Calculated properties

Formula, Space group, System, Method, Remark, Result
orthorhombic La3FeO6, No. 36, "temperature: 300, mass of: La, mass: 32.0", "Boltzmann equation in r2SCAN+U, with La's mass set to 32", without scattering by spins, "lattice thermal conductivity along the b axis at 300 K (BTE, r2SCAN+U) with the atomic mass of one element modified 3.26 W/m·K; κph ∥ c (300 K, phonon BTE, r2SCAN+U, mass of one atomic species changed) 4.60 W/m·K"
hexagonal BaW4O12, No. 191, -, DFT (r2SCAN), -, total magnetic moment per atom 0.00 Bohr magnetons per atom
orthorhombic KBa2O, No. 67, (021) face, r2SCAN+rVV10, -, WF 2.41 eV
PrNi2Sn2, I4/mmm, -, "r2SCAN, with independent particles", -, film k at 193 nm 2.42; thin-film refractive index (n) at λ = 193 nm 1.48; thickness giving an optical density (OD) of 3 at a wavelength of 193 nm 45 nm
orthorhombic Zr2Se, No. 58, -, DFT (r2SCAN), -, total magnetic moment per atom 0.00 Bohr magnetons per atom
hexagonal Sc2InO, No. 194, temperature: 300, DFT (r2SCAN), -, "four-phonon (4ph) share of scattering among the phonons responsible for heat transport at 300 K from the Peierls–Boltzmann equation in r2SCAN 9.7 %; mean free path above which phonons carry half of the heat at 300 K (Boltzmann transport, r²SCAN) 22.9 nm; κL(isotopically pure)/κL(natural) − 1 (r2SCAN, 300 K) 0.19 %"
tetragonal BeCdPb2As4, No. 121, -, Boltzmann equation in r2SCAN+rVV10, -, "off-diagonal fraction κOD/κL at 300 K (BTE, r2SCAN) 0.69 %; average phonon linewidth-to-frequency ratio at 300 K from the Boltzmann transport equation with r2SCAN 0.85 %"
tetragonal Ca2Sc2Pb2O, No. 139, (001) face, DFT (r2SCAN), -, surface energy per unit area 0.45 J m-2